Calculated properties

PBE+D3(BJ) run on PTaC2 [P3m1] finished: density ρ = 7.515 g/cc, mean distance to the closest neighbouring atom = 1.942 Å, unit-cell parameter a = 3.113 Å, c-axis lattice parameter = 18.64 Å, average P-site bond length (first coordination sphere) = 1.881 Å
DFT-PBEsol run on CSi2 [Imma], at 3 GPa finished: density ρ = 3.174 g/cc, mean distance to the closest neighbouring atom = 1.809 Å, average nearest-neighbor distance at the 4-coordinate C site = 1.742 Å
DFT-r2SCAN run on ordered SnS0.5Se0.5 [R-3m] finished: density ρ = 5.590 g/cc, mean distance to the closest neighbouring atom = 2.939 Å, unit-cell parameter a = 4.186 Å, c-axis lattice parameter = 20.46 Å, average nearest-neighbor distance at the 6-coordinate Sn site = 2.958 Å
DFT-r2SCAN run on Zr2LaNaO6 [Amm2] finished: density ρ = 5.197 g/cc, mean distance to the closest neighbouring atom = 2.134 Å, unit-cell parameter a = 8.313 Å, cell parameter along the b axis = 5.779 Å, c-axis lattice parameter = 5.858 Å, average nearest-neighbor distance at the 6-coordinate Zr site = 2.082 Å
DFT (LDA) run on SnZn8SiGe2 [I4/mmm] finished: density ρ = 6.513 g/cc, mean distance to the closest neighbouring atom = 2.501 Å, unit-cell parameter a = 6.104 Å, c-axis lattice parameter = 11.15 Å, average nearest-neighbor distance at the 10-coordinate Zn site = 2.809 Å
DFT-PBEsol run on cubic ZrC finished: density ρ = 6.742 g/cc, mean distance to the closest neighbouring atom = 2.334 Å, unit-cell parameter a = 4.668 Å, average nearest-neighbor distance at the 6-coordinate Zr site = 2.334 Å [observed: density 6.59 g/cm³ (B1 (NaCl)), a = 4.683 Å (NaCl type, 296 K)]
PBE+D3(BJ) run on InAuCl4 [R-3m] finished: density ρ = 5.043 g/cc, mean distance to the closest neighbouring atom = 2.310 Å, unit-cell parameter a = 5.536 Å, c-axis lattice parameter = 16.88 Å, average nearest-neighbor distance at the 2-coordinate Au site = 2.339 Å
DFT-PBE run on AlSc2N3 [P-3m1] finished: density ρ = 4.183 g/cc, mean distance to the closest neighbouring atom = 2.174 Å, unit-cell parameter a = 3.105 Å, c-axis lattice parameter = 7.553 Å, average nearest-neighbor distance at the 6-coordinate Al site = 2.121 Å